Computed values

compound	symmetry	system	theory	remark	γ_surf [J/m2]
(010)-oriented AuZn5 surface	P2_1/m	film thickness 4.0 Å	AM05	doubtful: it includes the strain energy of another functional's geometry	1.54
(110)-oriented CdF2 surface	P4_2/mnm	film thickness 18.1 Å	HSE06	-	0.42
MgRhCuSn	F-43m	(110) surface, 11.1 Å film	HSE06	doubtful: it includes the strain energy of another functional's geometry	1.01
(100)-oriented In2AlAsSb2 surface	I-4m2	film thickness 6.6 Å	r2SCAN+rVV10	-	0.68
(110)-oriented KAgC2 surface	P4/mmm	film thickness 14.9 Å	HSE06	-	0.14
(11-20)-oriented Sc2InS surface	R3m	film thickness 8.8 Å	rev-vdW-DF2	doubtful: it includes the strain energy of another functional's geometry	1.25
(100)-oriented LaPt2ZnSi surface	P4/nmm	film thickness 8.4 Å	LDA	doubtful: it includes the strain energy of another functional's geometry	1.33
(010)-oriented Nb5Al surface	Cmmm	film thickness 20.4 Å	BEEF-vdW	doubtful: it includes the strain energy of another functional's geometry	2.52